Calculated properties

Q: What does r²SCAN+D3(BJ) give for a neutral Ta interstitial in TaMoSSe3 (P3m1) (48-atom cell)?
A: The largest host-atom relaxation distance is 0.160 Å.

Task: estimate the DFT-PBEsol result for a neutral Sb interstitial in NpSbSe (P4/nmm) (24-atom cell).
Answer: largest host-atom relaxation distance 2.093 Å